Simulation summary

We ran r²SCAN+rVV10 on a cubic Sr<sub>3</sub>SnO(100)/cubic CsF(100) stack, coincidence cell 2 and found that its shortest distance across is 2.38 Å and its interface dipole is 2.12 eV. When a hexagonal SrAg<sub>5</sub>(11-21)/cubic MnS(100) stack is calculated with r²SCAN+rVV10, the shortest distance across is 2.75 Å and the interface dipole is 0.0454 eV. When a fcc Ni(100)/monoclinic HfS<sub>3</sub>(001) stack, coincidence cell 2 is calculated with r²SCAN+rVV10, the shortest distance across is 2.15 Å and the interface dipole is 0.181 eV. When a rock-salt TbAs(100)/orthorhombic Na<sub>2</sub>PtO<sub>2</sub>(001) stack, coincidence cell 2 is calculated with r²SCAN+rVV10, the shortest distance across is 2.38 Å and the interface dipole is 1.93 eV. When a cubic TiN(100)/rhombohedral NaNO<sub>3</sub>(11-20) stack is calculated with r²SCAN+rVV10, the shortest distance across is 1.70 Å and the interface dipole is -0.852 eV. We ran r²SCAN+rVV10 on P6/mmm YCu5(10-10) on C2/c Ta2O5(100) and found that its shortest distance across is 2.17 Å and its interface dipole is -1.20 eV. We ran r²SCAN+rVV10 on a tetragonal Ta<sub>2</sub>Si(112)/zinc-blende ZnTe(111)B stack, coincidence cell 2 and found that its shortest distance across is 2.47 Å. When a hexagonal VP(10-10)/rhombohedral CaCN<sub>2</sub>(11-20) stack is calculated with r²SCAN+rVV10, the shortest distance across is 2.07 Å and the interface dipole is 1.62 eV. We ran r²SCAN+rVV10 on an antiperovskite Ti<sub>3</sub>InN(111)/hexagonal WSe<sub>2</sub>(0001) stack and found that its shortest distance across is 2.60 Å and its interface dipole is 0.341 eV. When a fcc Cu(111)/cubic LaAlO<sub>3</sub>(110) stack, coincidence cell 2 is calculated with r²SCAN+rVV10, the shortest distance across is 2.06 Å and the interface dipole is 1.23 eV. When a fcc Au(111)/chalcopyrite AgGaTe<sub>2</sub>(101) stack is calculated with r²SCAN+rVV10, the shortest distance across is 2.74 Å and the interface dipole is 0.678 eV. We ran r²SCAN+rVV10 on I4/mmm In(101) on P4/nmm Bi2OS2(001) and found that its shortest distance across is 3.03 Å and its interface dipole is -0.116 eV.